First-principles data

rev-vdW-DF2 gives CuCl adsorbed on Al-terminated θ-CuAl2(001) precovered with 15.7 Al per nm² (cell cross-section 1.46 nm^2) (remark: this method missed its lab check on clean surfaces; the surface itself rearranges; an adsorbed state may be short-lived; it may split as it lands) a chemisorption or physisorption energy (negative if bound) of -3.52 eV.

HSE06-D3(BJ)//r2SCAN+rVV10 predicts that the reaction Sr* + 2 F* + H(Me2amd)(g) → Sr vacancy + SrF(Me2amd)(g) + HF(g) (Me2amd = N,N'-dimethylacetamidinate) at a top Sr atom (originally bonded to 7 F) on SrF2 surface with (111) orientation (1.29 nm^2 surface supercell) (remark: r2SCAN+rVV10 missed its lab check on which materials etch) has an overall reaction energy, normalized per atom removed of 6.98 eV.

ωB97M-V//ωB97X-D3(BJ) predicts that the reaction MoO2Br⁺(g) → MoO2(g) + Br⁺(g) (remark: not checked against measurements) has a reaction energy for dissociation at 0 K of 6.22 eV.

ωB97M-V//PBE0-D3(BJ) gives gaseous Mo(iPr-amd)3 (iPr-amd: N,N'-diisopropylacetamidinato) a spin multiplicity of the ground state of 4.

harmonic transition-state theory on RPBE//rev-vdW-DF2 predicts that CH3C(O)O(a) → CH2C(O)O(a) + H(a) on the Rh(211) facet has a log10 k_fwd (s⁻¹) at 200 °C of -4.3, a log10 k_fwd (s⁻¹) at 300 °C of -1.5, a log10 k_fwd (s⁻¹) at 400 °C of 0.5 and a log10 of the reverse reaction rate per site in s⁻¹ at unit coverages and 300 °C of 6.6.

GGA-PBEsol gives polar orthorhombic (Pca21) Hf0.5Zr0.5O2 with Mn on 3.12% of the cation sites and compensating vacancies on 1.56% of the O sites (stress-free, one quasi-random Zr16Hf15MnO63 cell, single domain, axis 1 the long one and 3 along the polarization as counted from fluorite) (remark: not checked against measurements) a piezoelectric charge constant d33 of -1.9 pm/V, a piezoelectric charge constant d31 of -2.3 pm/V, a piezoelectric charge constant d32 of -2.7 pm/V, a piezoelectric charge constant d15 of -2.7 pm/V, a piezoelectric charge constant d24 of 8.9 pm/V and a thin-film piezoelectric coefficient d33,f along c, substrate-clamped of -3.52 pm/V.

BEEF-vdW on rescaled rev-vdW-DF2 geometries gives Pd in place of one Al atom 2.8 Å below the Al-terminated RuAl(100) surface (remark: the same calculation in rev-vdW-DF2 missed its lab check on pure metals) a substitutional formation energy E_form (Pd supplied by solid palladium, Al removed to solid aluminum) of 2.13 eV and a ΔE_seg (this site minus the equivalent site at 5.8 Å depth) of -0.27 eV.

ωB97M-V without VV10//ωB97X-D3(BJ) gives gaseous Ga(NCO)2 (name: bis(isocyanato)gallium) a μ of 1.88 D.

HSE predicts that substitutional titanium on the hafnium site (TiHf) in monoclinic HfO2 (charge -1, spin 1/2, about C1 symmetry, nucleus: Hf with 7 O at 2.04 to 2.29 Å, 3.22 Å from the atom with the most spin) (remark: hardly checked against measurements for such a metal; the isotropic part lacks core polarization) has an isotropic component of the ¹⁷⁷Hf hyperfine tensor of 4.07 MHz and a ¹⁷⁷Hf anisotropic hyperfine parameter b (A∥ = a + 2b) of 0.18 MHz.

ωB97X-D3(BJ) predicts that gaseous AsFCl⁻ (singlet, anion of: chlorofluoroarsenic) has a vibrational zero-point energy of 0.067 eV.

RPBE gives the cadmium telluride CdTe (F-43m) ((111)[11-2] shear loading, all other σ_ij = 0) (remark: the same calculation in r2SCAN missed its lab check; another distortion may set in much earlier) an ideal shear strength (first maximum of the true stress) of 2.33 GPa.

HSE predicts that substitutional mercury on the silicon site (HgSi) in 4H-SiC (P6_3mc) (Si_h site, net magnetic moment 1 μB when the charge is -1 and 0 μB when it is -2) (remark: such values missed their lab check) has an E(q = -1, R_eq of q = -2) − E(q = -1, R_eq of q = -1) of 0.28 eV, a Huang–Rhys factor S for relaxation in charge state -1 from the geometry of charge state -2 of 5.3, an effective vibrational energy ħΩ of the charge -1 state along the -1/-2 configuration coordinate of 41 meV, an E(q = -2, R_eq of q = -1) − E(q = -2, R_eq of q = -2) of 0.30 eV, a Huang–Rhys factor S for relaxation in charge state -2 from the geometry of charge state -1 of 5.5 and an effective vibrational energy ħΩ of the charge -2 state along the -1/-2 configuration coordinate of 44 meV.

ωB97X-D3(BJ) predicts that gaseous InF3(py) (name: trifluoro(pyridine)indium) has an In–F distance (center to ligand) of 1.950 Å, a distance between the indium and nitrogen atoms of 2.217 Å, a minimum bond angle θ(F–In–F) of 115 degrees, a maximum F-In-F angle of 122 degrees, a minimum F-In-N angle of 96 degrees and a largest angle subtended at In by F and N of 106 degrees.

r²SCAN predicts that an O atom (bonded to 3 In and 1 Ga; 3.87 Å from the defect) at an O vacancy holding one H (charge -1; as H on metal; the missing O was bonded to 2 In and 2 Zn; nearest metals Zn at 1.8 Å, In at 2.0 Å, Zn at 2.3 Å, In at 2.7 Å and In at 3.7 Å) in In-Ga-Zn oxide (amorphous, 5:1:6 metal atomic ratio) (remark: not checked against measurements; a learned potential made the glass; it may ionize in a larger cell; metals trap two of the electrons, and in HSE06 such forms are almost never as stable as charge +1; without the cell's charged background, about 0.2 eV higher per unit of positive charge; with the core hole its sign may differ) has an O 1s XPS binding energy shift (initial-state approximation) referenced to the mean of all O sites in the defect-free film of 0.10 eV and a defect-induced initial-state shift in the O 1s binding energy of the same atom of 0.02 eV.

B3LYP-D4/C-PCM gives the second intermediate in the aqueous cleavage of the B-O bond of B(OH)2-OPO(OH)2 (a cluster model of borophosphosilicate glass) by water (helped by H3PO4) (3 further explicit waters, etchant at 1 mol/L, associative path; at this point: adduct) a B–O(leaving group) distance of 1.489 Å.

harmonic transition-state theory on r2SCAN+rVV10//rev-vdW-DF2 gives the reaction CH2N* → CH2* + N* on Si-terminated ZrSi2(021) (axes c < a < b) (remark: the same calculation in rev-vdW-DF2 missed its lab check on barriers) a log10 k_fwd (s⁻¹) at 200 °C of 4.8, a log10 k_fwd (s⁻¹) at 300 °C of 6.2, a log10 k_fwd (s⁻¹) at 400 °C of 7.3 and a log10 of the reverse reaction rate per site in s⁻¹ at unit coverages and 300 °C of -0.5.

CCSD(T)//ωB97X-D3(BJ) gives the gas-phase dissociative electron attachment e⁻ + RuOF2 → RuOF⁻ + F (remark: not checked against measurements; some of this molecule's thresholds have a large triples correction; a ground state's spin is unsure) a 0 K thermochemical threshold energy of 2.30 eV.

PBEsol + defect scattering theory gives an aluminum monovacancy (VAl) in intermetallic Al8Mo3 (C2/m) (Wyckoff 4i Al site, nearest atom Al at 2.65 Å, cell angle β = 101°) (remark: not checked against measurements; only the initial slope, as a whole at.% may add far less; may not be converged with the cell's size) a Δρ_0,avg/c in the dilute limit of 3680 μΩ cm per at.%.

rev-vdW-DF2//r2SCAN+rVV10 predicts that tricarbonyl(cycloheptatriene)molybdenum adsorbed on pristine W(110) (simulation cell cross-section 1.13 nm²) (remark: this method missed its lab check on desorption; the adsorbed molecule has a nearly broken bond) has an energy of molecular adsorption, with negative values meaning bound of -5.75 eV.

B3LYP-D4/C-PCM gives the first transition state in the aqueous oxidation of the Si-Ge bond of SiH2(GeH3)-GeH3 (a cluster model of SiGe) by H2O2 with F⁻ (3 further explicit waters, etchant at 1 mol/L, its parts already together, multistep oxidation; at this point: Si-O forms and H transfer) a Si–Ge(leaving group) distance of 2.473 Å, an imaginary frequency magnitude of 135 cm⁻¹, a Si-O distance (forming bond) of 2.135 Å and an attack angle relative to the bond to the leaving group of 172 degrees.

r²SCAN gives polar orthorhombic HfO2 (S.G. 29, Pca21), 6.25% O site vacancies, uncompensated (tetragonal-phase-mediated homogeneous ferroelectric switching, Hf32O60 supercell, zero external stress) (remark: not checked against measurements) a barrier height for polarization switching of 73.0 meV per formula unit, an E_reversed − E_initial (dopants fixed in place) of 0.1 meV per formula unit and a ½ΔP on switching, c-axis component of 54.4 μC/cm².

HSE06 on r2SCAN geometries gives S-substituted β-Ga2O3 (C2/m, S on O sites, S/(S+O) = 2.78 at.%, 1.6×10²¹ cm⁻³) (periodic array of neutral dopants, site beside 3 Ga (1 of them tetrahedral), at the undoped r2SCAN lattice, no spin-orbit coupling) (remark: not checked against measurements) a doping-induced conduction band edge shift (aligned at the host cores) of 0.132 eV, a remaining spectral weight at the bottom of the conduction band of 97 % and a S character at the bottom of the conduction band of 1.7 %.

rev-vdW-DF2//r2SCAN+rVV10 gives the reaction Cu* + 2 Cl* + Hhfac(g) → Cu vacancy + CuCl(hfac)(g) + HCl(g) at a top Cu atom (originally bonded to 4 Cl) on CuCl2 surface with (001) orientation (1.67 nm^2 surface supercell) (remark: r2SCAN+rVV10 missed its lab check on which materials etch; a lower magnetic state may exist; its electronic state is in doubt) an overall reaction energy, normalized per atom removed of 2.61 eV.

r2SCAN+rVV10 gives Ni_i (intralayer) in free-standing monolayer 1T-SnS2 (remark: the same atoms are lower as another defect; not checked against measurements) a binding energy of the free neutral atom to the sheet (positive if bound) of 3.56 eV.

r2SCAN+rVV10 predicts that wurtzite AlN with La on 8.33% of the cation sites ((0001) film at +1% biaxial strain, one quasi-random Al44La4N48 cell, uniform polarization reversal through the layered hexagonal structure) (remark: this method missed its lab check; real films switch at far lower fields) has a theoretical intrinsic coercivity from the steepest slope of the polarization-reversal path, forward of 32.4 MV/cm and an E_c (intrinsic, max. path slope, backward) of 31.9 MV/cm.

RPBE predicts that diffusion of the Al self-interstitial along the Σ5 (310)[001] symmetric tilt grain boundary in CsCl-type RhAl (remark: not checked against measurements) has a segregation energy relative to the same defect in bulk RhAl (negative = favourable) of -6.78 eV.

RPBE on rescaled rev-vdW-DF2 geometries predicts that Si adsorbed on Al/Co-terminated CoAl(110) (Si areal density 1.5 nm⁻², minimum-energy site) (remark: the same calculation in rev-vdW-DF2 missed its lab check on pure metals; metastable, as a structure with a displaced host atom lies lower) has an adsorption energy (Si taken from solid Si, negative if exothermic) of -0.42 eV.

r²SCAN predicts that an O atom (bonded to 2 Ga and 1 Zn; to 1 In, 2 Ga and 1 Zn without the defect; 3.45 Å from the defect) at interstitial H (charge +1; as a hydroxyl; nearest metals Ga at 2.6 Å, Zn at 2.6 Å, Ga at 2.6 Å, Ga at 2.9 Å and Ga at 3.3 Å) in In-Ga-Zn oxide (amorphous, 2:3:1 metal atomic ratio) (remark: such values missed their lab check; a learned potential made the glass) has a ¹⁷O quadrupolar coupling constant C_Q of 5.12 MHz and an electric-field-gradient (EFG) asymmetry η of 0.31.

rev-vdW-DF2 predicts that SiH3SiH2SiH2 on a NiSi(010) surface terminated by both Ni and Si atoms (indexed with b < a < c) has a q_Bader(ads) of -0.08 e, an adsorption-induced work function change at a coverage of one adsorbate per 1.16 nm² of -0.26 eV and a top harmonic vibrational frequency of the adsorbed species of 2129 cm⁻¹.

r²SCAN predicts that a free-standing 1.07 nm thick (100) film of Cu (Fm-3m) (6 atomic layers, with 7.8 F atoms/nm² adsorbed in an ordered layer on the top face, 300 K, current along [011]) (remark: not checked against measurements) has a ballistic electrical conductance per unit transverse length of 7.69 G₀/nm, a Sharvin conductance per unit area of 0.556 ×10¹⁵ S/m², a bulk-normalized ballistic conductance per area of 0.473, a (σ/τ)/(σ/τ)_bulk at equal constant τ of 0.379 and a G_bal/G_bal,clean along the same crystal direction of 0.488.

r2SCAN+SOC + Boltzmann transport with a constant relaxation time predicts that Mo2SbS2 (P2_1/m) (r2SCAN-relaxed structure, b < a < c) (remark: the same calculation in r2SCAN missed its lab check on Hall coefficients for a constant mean free path; so anisotropic that a polycrystal's value can lie far from the mean) has a low-field ordinary Hall constant at 295 K, averaged over field directions (positive if hole-like) of 1.89 ×10⁻¹⁰ m³/C.

r2SCAN ΔSCF on r2SCAN+rVV10 geometries gives an O atom (in C2H6GaO3; bonded to 2 O) of the adsorbed product of the step O-GaMe2* + O3 → O-GaMe(CH2-OOOH)* (earlier: GaMe3 binds at O-H and loses Me as CH4) on α-cristobalite SiO2(101) with 4.9 single silanols per nm² (coverage 0.61 per nm²) (remark: not checked against measurements; the product may have lower forms; less sure, as electrons probably drifted into a level that the hole pulls down) a core-level O 1s binding-energy shift (relative to O bonded to 2 O in gaseous O3) of -7.02 eV and a final-state (screening) part of the O 1s shift (relative to O bonded to 2 O in gaseous O3) of -2.35 eV.